Within DFT (PBEsol), the point defect In_Al in zinc blende AlP (F-43m) (neutral) is found to have an In–P distance to the 4 nearest P neighbors of 2.51 Å and an In–P bond-stretching stiffness for each of the 4 P atoms closest to In of 6.4 eV/Å².